DFT results

S substituting for Si at the coincidence interface of tetragonal MoSi2(110) with two sheets of graphene, one solute atom per 0.71 nm², matched at 4:13 surface cells, rotated by 13.9°, graphene strained by 2.1% and 1.8% by rev-vdW-DF2 (remark: the same calculation in r2SCAN missed its lab check; an idealized interface, with no sites tried inside the graphene) -> solute-induced change in the work of separation per solute atom in the Rice-Wang model, solute on the MoSi2 side after fracture (negative = embrittling) -0.58 eV
interstitial F atom at the Σ5 (210)[001] symmetric tilt boundary of fluorite-structured NiSi2, one solute atom per 1.30 nm² by RPBE (remark: not checked against measurements; the cut leaves faces that lie above the crystal's plain ones) -> Rice-Wang change in cleavage work per impurity atom (negative when embrittling), impurity at its minimum-energy site on either cleaved surface -1.96 eV
F-doped Σ9 (114)[1-10] symmetric tilt grain boundary of fcc Ir, one solute atom per 1.25 nm² by r2SCAN (remark: only its sign was checked against measurements; the parted cell's thin grains changed as it relaxed) -> Rice-Wang change in cleavage work per impurity atom (negative when embrittling), impurity at its minimum-energy site on either cleaved surface -3.11 eV, change in ideal work of separation per area, solute in its most stable free-surface site on either side -0.40 J m-2
S substituting for Si at the coincidence interface of B20 CoSi(001) with two sheets of graphene, one solute atom per 0.77 nm², matched at 4:15 surface cells, rotated by 15°, graphene strained by 0.8% and -3% by rev-vdW-DF2 (remark: the same calculation in r2SCAN missed its lab check; an idealized interface, with no sites tried inside the graphene; the interface was relaxed in a higher electronic state) -> solute-induced change in the work of separation per solute atom in the Rice-Wang model, solute on the CoSi side after fracture (negative = embrittling) -0.01 eV
F at the Σ9 symmetric tilt boundary with GB plane (221) and tilt axis [1-10] in bcc Mo, one solute atom per 0.89 nm² by r2SCAN (remark: only its sign was checked against measurements) -> effect of solute on work of separation, per solute atom, Rice-Wang (positive = cohesion-enhancing, negative = embrittling), without solute rearrangement to other surface sites -2.46 eV, ΔW_sep (solute at its as-cleaved surface site) -0.44 J m-2
arsenic substituted for silicon at the (103)[010] symmetrical tilt grain boundary in C11b-structured WSi2, one solute atom per 1.00 nm² by r2SCAN (remark: not checked against measurements) -> effect of solute on work of separation, per solute atom, Rice-Wang (positive = cohesion-enhancing, negative = embrittling), without solute rearrangement to other surface sites -1.14 eV, ΔW_sep (solute at its as-cleaved surface site) -0.18 J m-2, as-cleaved fracture-surface segregation energy relative to substitutional solute in bulk WSi2 (negative = attractive) -1.45 eV
Cl substituting for Al at the coincidence interface of Al-terminated θ-CuAl2(001) with O-terminated α-quartz SiO2(0001), one solute atom per 1.08 nm², matched at 3:5 surface cells, rotated by 15°, SiO2 strained by 3.5% and -0.4% by PBEsol (remark: the same calculation in r2SCAN missed its lab check; an idealized interface, with no sites tried inside the SiO2; the partner has distorted; the fracture surfaces are metastable; the conductor would break within itself first; the bare oxygen-rich face may have a lower form) -> solute-induced change in the work of separation per solute atom in the Rice-Wang model, solute on the CuAl2 side after fracture (negative = embrittling) -0.26 eV
interstitial O at the coincidence interface of Al3Sc(111) with Ru(0001), one solute atom per 0.87 nm², matched at 3:13 surface cells, rotated by 16.1°, Ru strained by 2.7% and 2.7% by PBEsol (remark: the same calculation in r2SCAN missed its lab check; an idealized interface, with no sites tried inside the Ru; the conductor would break within itself first) -> solute-induced change in the work of separation per solute atom in the Rice-Wang model, solute on the Al3Sc side after fracture (negative = embrittling) -1.10 eV
Cl substituting for Co at the CoAl(110)/Si-terminated 3C-SiC(111) coincidence interface, one solute atom per 0.90 nm², matched at 8:11 surface cells, rotated by 12.4°, SiC strained by 3.1% and -3.3% by RPBE (remark: the same calculation in r2SCAN missed its lab check; an idealized interface, with no sites tried inside the SiC; the host has moments that may be an artifact; the interface was relaxed in a higher electronic state) -> solute-induced change in the work of separation per solute atom in the Rice-Wang model, solute on the CoAl side after fracture (negative = embrittling) -2.71 eV
N (interstitial) at the TiSi2(001)∥TiN(111) coincidence interface (Strukturbericht C54 TiSi2, Ti-terminated TiN), one solute atom per 1.38 nm², matched at 7:19 surface cells, rotated by 4.2°, TiN strained by -3.1% and -3.6%, with a the shortest axis and c the longest by RPBE (remark: the same calculation in r2SCAN missed its lab check; an idealized interface, with no sites tried inside the TiN; the host has moments that may be an artifact; the interface was relaxed in a higher electronic state; the conductor would break within itself first) -> solute-induced change in the work of separation per solute atom in the Rice-Wang model, solute on the TiSi2 side after fracture (negative = embrittling) -0.13 eV
interstitial O at the (211) twin grain boundary in C11b MoSi2, one solute atom per 0.85 nm² by r2SCAN (remark: not checked against measurements) -> Rice-Wang change in cleavage work per impurity atom (negative when embrittling), impurity at its minimum-energy site on either cleaved surface -2.83 eV, change in ideal work of separation per area, solute in its most stable free-surface site on either side -0.53 J m-2, free surface segregation energy E_seg (bulk MoSi2 interstitial reference, solute in its lowest-energy site on either fracture surface, exothermic negative) -5.04 eV
oxygen at the coincidence-lattice interface between the (111) face of Rh and the (0001) face of Ti, one solute atom per 1.00 nm², matched at 16:13 surface cells, rotated by 13.9°, Ti strained by 1.6% and 1.6% by r2SCAN (remark: this method missed its lab check; an idealized interface, with no sites tried inside the Ti; a lower structure may exist; the conductor would break within itself first) -> change in Griffith work of interfacial separation per solute atom (Rice-Wang, negative if embrittling), solute on the titanium fracture surface -1.39 eV, change in ideal work of separation per area, solute remaining on the Ti surface -0.22 J m-2